Computed values

compound; symmetry; system; method; remark; result
Zr4CoAg; P4/mcc; -; hybrid DFT (HSE06); -; calculated energy gap 0.00 eV
Ge₆TeSe₅; Cm, No. 8; -; DFT-PBEsol; doubtful: the gap is so narrow that the bands may be inverted; average electron effective mass 0.13 m_0
(112̄0) CrMoCN surface; P3m1, No. 156; 5.6 Å slab; DFT-PBEsol; -; surface energy per unit area 3.11 J/m^2
(112̄0) NiAuIn₂ surface; P3̄m1, No. 164; 4.2 Å slab; AM05; doubtful: it includes the strain energy of another functional's geometry; surface energy per unit area 1.09 J/m^2
monocalcium aluminate; P2₁/m, No. 11; Ti replacing Ca, site fraction 1/4; hybrid DFT (HSE06); -; "unit cell dimension a 5.532 angstrom; cell parameter along the b axis 3.746 angstrom; c 6.991 angstrom; mean distance between the dopant and its 7 nearest neighbours 2.363 angstrom; ΔV_atom/V_atom -1.617 %"
In₆AlP₇; C2, No. 5; Ga replacing In (site 3 of 3), site fraction 1/12; DFT-PBEsol; doubtful: it relaxed to a cell whose proportions differ from the given one's by over 8%; substitutional energy -0.29 eV
(110) VW₃Cr₄ surface; P4/mmm, No. 123; 8.4 Å slab; DFT-PBEsol; -; vacuum work function 4.89 eV
(110) MoNiAu₂ surface; P4mm, No. 99; 3.9 Å slab; r2SCAN+rVV10; -; vacuum work function 4.86 eV
(100) KGeNO surface; Pca2₁, No. 29; 8.6 Å slab; hybrid DFT (HSE06); -; electron affinity (EA) 1.83 eV
Cd₄SSe₂Te; I4̄2m, No. 121; I replacing Se, site fraction 1/8; rMS-RPBEl; doubtful: it includes the strain energy of another functional's geometry; substitutional energy 1.14 eV
ordered In₀.₈Ga₀.₂Te; Immm, No. 71; -; DFT-PBEsol; -; V/N 28.3 Å³ per atom
Pd₈AgZn₂; C2/m, No. 12; -; PET-OMAD-S (machine-learned potential); -; ΔEf -0.24 eV per atom
RhTe₆Cl₃; R3̄c, No. 167; S replacing Cl, site fraction 1/12; HSE06+D3(BJ); -; "calculated maximum gap around the Fermi energy 1.546 eV; calculated energy gap between occupied and unoccupied states 0.000 eV"
(112̄0) TiV₃C₂P₂ surface; P3m1, No. 156; 6.1 Å slab; DFT (r2SCAN); -; vacuum work function 4.46 eV
PbSn₄Te₅; C2/m, No. 12; Sb replacing Sn (site 2 of 2), site fraction 1/12; DFT (r2SCAN); doubtful: it includes the strain energy of another functional's geometry; substitutional energy 1.05 eV
(112̄0) Li₄CaSb₂ surface; R3̄m, No. 166; 9.3 Å slab; PBEsol+D3(BJ); -; electron affinity (EA) 2.95 eV
(110) BiAsSe surface; Pnma, No. 62; 8.7 Å slab; DFT (r2SCAN); -; electron affinity (EA) 3.76 eV
ZrTaCo₂Ni₂; Imm2, No. 44; -; PET-OMat-S (machine-learned potential); -; "shear modulus (VRH average) 79.23 GPa; E_Hill 208.7 GPa; highest Γ-point phonon frequency of the simulation cell 354.9 cm⁻¹; mixing energy relative to ZrTaCo₄ and ZrTaNi₄ in the F4̄3m structure -4.809 meV/atom; VRH Poisson's ratio 0.317; polycrystalline longitudinal sound velocity 5.286 km/s"
(001) NiBi₂O₆ surface; P4₂/mnm, No. 136; 19.5 Å slab; DFT (r2SCAN); doubtful; vacuum work function 5.39 eV
CsRbAuCl; R3m; -; r2SCAN+D3(BJ); -; average electron effective mass 0.45 m_0
WPd₁₂; Im3̄, No. 204; -; EAM (force field); -; V/N 15.9 Å³ per atom
Ga₇AlP₂As₆; R3m, No. 160; Ge replacing Ga (site 6 of 7), site fraction 1/21; SOGGA; doubtful; "total spin moment per cell 0.271 μ_B; largest atomic spin magnetic moment 0.038 μ_B"
(010) RuCo₂Ni₂Al₅ surface; Amm2, No. 38; 6.0 Å slab; vdW-DF2; doubtful: it includes the strain energy of another functional's geometry; surface energy per unit area 1.46 J/m^2
(112̄0) MgLa₂MnO₆ surface; R3̄, No. 148; 5.5 Å slab; DFT (r2SCAN); -; ionization potential (IP) 5.85 eV
orthorhombic iron disilicide; -; Zn replacing Si (site 1 of 2), site fraction 1/16; DFT (r2SCAN); -; "total spin moment per cell 2 μ_B; largest atomic spin magnetic moment 1.402 μ_B"
V₂CrGaO₆; R3, No. 146; Pb replacing vanadium (site 1 of 2), site fraction 1/8; DFT-PBEsol; -; substitutional energy 4.52 eV
CaMg5Ga2; Immm; -; DFT (r2SCAN); -; density of electronic states g(E) within roughly 0.2 eV on either side of the Fermi level 0.342 states/eV per atom
(101) ScZrTe surface; P4/nmm, No. 129; 10.9 Å slab; vdW-DF; doubtful: it includes the strain energy of another functional's geometry; surface energy per unit area 1.44 J/m^2
Ag₃AuS₂; C2/c, No. 15; neutral vacancy on the Ag sublattice (12-fold site), calculated in a cell of 24 atoms; DFT (r2SCAN); -; "calculated maximum gap around the Fermi energy 1.266 eV; calculated energy gap between occupied and unoccupied states 0.000 eV"
Pb2FeBiO6; C2/m; (010) surface, 11.3 Å film; DFT (r2SCAN); "not the ground state; doubtful"; calculated energy gap 0.97 eV
Rh₃Ga; -; thin film exposing the (111) face, thickness ≈ 13 Å, In substituted for the outermost Ga; DFT (r2SCAN); -; vacuum work function 4.74 eV
(101) Ti₄IrRh surface; P4/mmm, No. 123; 11.6 Å slab; r2SCAN+SOC; -; density of electronic states g(E) within roughly 0.2 eV on either side of the Fermi level 0.752 states/eV per atom